Crystal & Case & Functional & Remark & Fermi level above the amorphous InGaZnO$_{4}$ VBM at which charge states 0 and -1 have equal formation energy [eV] \\
\hline
defect complex of an oxygen vacancy and an added hydrogen atom near the a-SiO$_{2}$/a-InGaZnO$_{4}$ heterointerface (model 2) & 0.4 Å into the a-SiO$_{2}$ from interface 1 & TASK & one site in one model; a metastable level in HSE06; the same calculation in HSE06 missed its lab check & 1.61 \\